Task: estimate the r²SCAN result for Zr2HfGeO8 (I-4) (1 + 1 superlattice) (remark: doubtful: two programs disagree under PBEsol).
Answer: average distance from Hf to its 4 nearest neighbors 2.024 Å